Simulation summary

## Cu₂Ga₂TeSe₃(111̄) (space group C2)
r²SCAN+rVV10 results
χ (semilocal DFT): 4.39 eV
semilocal IP: 5.00 eV

## Ti₃ZnB₄ (space group Pmmm)
r2SCAN results
bulk elastic modulus: 201 GPa

## Pt₂Ag (space group Pnma)
r2SCAN results
formation enthalpy: -0.03 eV/atom

## PdAsS(100) (space group P2₁3)
r2SCAN results
energy of hydrogen adsorption with the regularized-restored SCAN (r²SCAN) functional: 0.029 eV
CO adsorption energy (r2SCAN): -0.34 eV
r²SCAN adsorption energy difference ΔE_H − ΔE_CO: 0.37 eV

## Pd₈Au₂Al (space group C2/m)
r2SCAN results
G: 44 GPa
modulus of elasticity: 122 GPa

## ZrTi2 (space group P6/mmm), (11-20) surface
r²SCAN+rVV10 results
surface energy per unit area: 2.25 J/m2

## perovskite CaHfO₃
PBEsol results
mass density: 7.05 g/cm3
E_compound − E_competing phases: -31 meV/atom

## AlSn15O32 (space group Fmmm)
B3LYP results
mass density: 6.59 g/cm3
E_compound − E_competing phases: 45 meV/atom

## Mn₄FeGe (space group Cm)
r2SCAN results
maximum local magnetic moment: 3.37 Bohr magnetons
magnetic polarization J: 0.00 T
absolute value of the spin polarization at EF: 0.00 %
magnetic energy difference ΔE = E_other − EFM (lowest-energy other order): -148 meV per magnetic atom

## La₂Zn₅Al (space group Cmcm)
r²SCAN+rVV10 results
G: 38 GPa
modulus of elasticity: 98 GPa

## Cd₈Ga₈P₈OS₇ (space group P1)
r²SCANh results
calculated band-gap energy: 1.97 eV

## Rb₂NaScBr₆ (space group Fm3̄m)
r²SCAN+rVV10 results
mass density: 3.71 g/cm3
E_compound − E_competing phases: 11 meV/atom
E_coh: 3.56 eV/atom

## Mg5In3 (space group Fmmm)
r²SCAN+rVV10 results
average volume per atom: 22.3 Å³/atom

## MnCr₂O₄ (space group Fd3̄m)
r2SCAN results
stabilisation energy of non-collinear magnetic order with respect to the lowest-energy collinear order: 0.0 meV per magnetic atom
frozen-geometry noncollinear (NCL) energy gain: 0.8 meV per magnetic atom
noncoplanar stabilization energy relative to the most stable coplanar or collinear spin configuration: 0.0 meV per magnetic atom
stabilization energy of the most stable spin configuration found, collinear or not, relative to the trial's own configuration: 1.9 meV per magnetic atom
net moment per magnetic atom from an unconstrained noncollinear calculation: 0.07 Bohr magnetons
magnetisation μ₀M with spins free to rotate: 0.03 T

## Zn₁₅SnGe₁₆As₈P₂₄(100) (space group P1)
r2SCAN results
remark: may be polar
surface energy per unit area: 0.91 J/m2

## ordered W₀.₂₅Mo₀.₇₅ (space group Fm3̄m), He in an interstitial position
r2SCAN results
remark: sensitive to the k-mesh
interstitial helium binding energy: -5.61 eV

## SrBe₂N₂ (space group I4/mcm), face: (1 0 0)
a search for surface states (r²SCAN) results
calculated total in-gap energy width of surface states: 0.35 eV
calculated in-gap extent of occupied surface states above the bulk VBM: 0.35 eV
calculated energy depth to which empty surface states extend into the bandgap: 0.00 eV

## CdHf₂₃N₁₂ (space group Pmm2), spin-unpolarized
r2SCAN results
mass density: 13.10 g/cm3
E_coh: 6.94 eV/atom
N(EF): 0.345 per eV per atom

## NiSnP (space group P21/c)
r2SCAN results
calculated band-gap energy: 0.00 eV

## Fe8Co (space group I4/mmm), (110) surface
r2SCAN results
energy of hydrogen adsorption with the regularized-restored SCAN (r²SCAN) functional: -0.79 eV
energy of oxygen adsorption with the regularized-restored SCAN (r²SCAN) functional: -1.19 eV
E_ads(H) − E_ads(O) (r2SCAN): 0.40 eV

## D019 Co₃Pt, transition: Curie
r²SCAN disordered spins results
MFA Curie temperature from disordered spin configurations: 2417 K

## Bi₆MoO₁₂ (space group R3̄)
an optimally tuned hybrid (PBE-based, with a spin-orbit correction) results
calculated Eg^dir − Eg (optimally tuned hybrid): 0.33 eV

## ScTi₂N(100) (space group Cmmm)
the study of adsorption in HSE06 (starting from r²SCAN's structures) results
O adsorption energy (HSE06): -3.296 eV

## HgSnB₄C₁₆N₁₆ (space group P3̄m1)
HSE06+D3 results
average volume per atom: 16.9 Å³/atom

## BeZnGe2As4 (space group I-42m), Ag on Zn's site
the study of a defect (r²SCAN, against HSE06's band edges) results
ΔEf of the defect at midgap under optimal growth conditions for its formation: 1.12 eV

## Bi3ScO6 (space group Ia-3)
a fit to the RPA's screening (on r²SCAN's bands) results
inverse screening length: 1.29 Å⁻¹

## BaMn₈O₁₆ (space group P2/c)
r²SCAN+U results
formation enthalpy: -2.06 eV/atom

## MnSi₁₇N₂₄ (space group Pm)
r2SCAN results
average volume per atom: 10.5 Å³/atom

## NaTl₇S₈O₂₄F₈ (space group Cm)
HSE06 results
formation enthalpy: -1.55 eV/atom

## YAlTeO₆ (space group P312)
r2SCAN results
G: 86 GPa
modulus of elasticity: 219 GPa

## Mg₃In₂Se₆ (space group R3)
G0W0 with spin-orbit coupling results
calculated band-gap energy: 2.56 eV

## clinokurchatovite (CaMgB₂O₅)
r2SCAN results
bulk elastic modulus: 111 GPa